First-principles data

TM predicts that the (100) facet of Co₂Ir (space group C2/m) (8.9 Å thick film) has a WF of 5.0 eV.

DFT (PBEsol) predicts that the (100) surface of Mg2In5Bi (space group Pbam) (13.6 Å film) (remark: doubtful: the cells may differ in a second way, such as a distortion that only some of them made, so their differences needn't come from the stated change) has a WF of 3.9 eV.

vdW-DF-cx predicts that a neutral iridium monovacancy (V_Ir) in Ir₂CaSiGe (space group I4mm) (25-atom simulation cell, with respect to the elemental phases) (remark: doubtful: it includes the strain energy of another functional's geometry) has an energy of formation of 1.9 eV.

DFT (PBEsol) predicts that the (100) facet of NbZrNO₃ (space group P2₁) (14.9 Å thick film) (remark: doubtful: the cell isn't fully relaxed) has an IP of 7.0 eV.